Computed values

When orthorhombic BaIn2MgSn (No. 44) is calculated with r2SCAN, the magnitude of C_Q(Mg) is 4.37 MHz, the max. NQR freq. (Mg) is 1.29 MHz, the EFG V_zz (Sn) is -16.3 ×10²¹ V/m² and the asymmetry parameter of the electric field gradient at Sn is 0.14.

We ran r2SCAN+rVV10 on tetragonal HK2NaTe (No. 123) and found that its magnitude of C_Q(Na) is 2.36 MHz, its max. NQR freq. (Na) is 1.18 MHz, its EFG V_zz (H) is -0.03 ×10²¹ V/m², its asymmetry parameter of the electric field gradient at H is 0.00, its magnitude of C_Q(H) is 0.0021 MHz and its max. NQR freq. (H) is 0.0015 MHz.

When orthorhombic B2GeO8Tb2 (No. 60) is calculated with r2SCAN, the magnitude of C_Q(B) is 0.580 MHz and the max. NQR freq. (B) is 0.294 MHz.

We ran r2SCAN on monoclinic In2Sn3Sr (No. 15) and found that its magnitude of C_Q(In) is 172 MHz and its max. NQR freq. (In) is 28.3 MHz.

When monoclinic CCo2Si2Sr2 (No. 12) is calculated with r2SCAN, the magnitude of C_Q(Co) is 30.4 MHz, the max. NQR freq. (Co) is 6.10 MHz, the EFG V_zz (Si) is 3.55 ×10²¹ V/m², the asymmetry parameter of the electric field gradient at Si is 0.75, the EFG V_zz (C) is -3.82 ×10²¹ V/m² and the asymmetry parameter of the electric field gradient at C is 0.04.

We ran r2SCAN on tetragonal LiO3Ta (No. 99) and found that its magnitude of C_Q(Ta) is 81.6 MHz and its max. NQR freq. (Ta) is 17.5 MHz.

We ran r2SCAN on rhombohedral AlBLa2Pd6 (No. 166) and found that its magnitude of C_Q(Pd) is 156 MHz, its max. NQR freq. (Pd) is 42.3 MHz, its EFG V_zz (Al) is -4.39 ×10²¹ V/m², its asymmetry parameter of the electric field gradient at Al is 0.00, its magnitude of C_Q(Al) is 15.6 MHz and its max. NQR freq. (Al) is 4.67 MHz.

When tetragonal CeSbSc (No. 139) is calculated with r2SCAN+rVV10, the magnitude of C_Q(Sb) is 12.0 MHz and the max. NQR freq. (Sb) is 3.61 MHz.